Sr2SiO4 (space group Fddd) was studied in DFT (r2SCAN), where its energy separation ΔE to the next valence band equals 0.10 eV. Within r2SCAN+rVV10, Zr2Te2Se (space group P-3m1) is found to have an average Bader volume per Zr atom of 14.9 Å³, an average Bader volume per Te atom of 38.9 Å³ and an average Bader volume per Se atom of 25.8 Å³.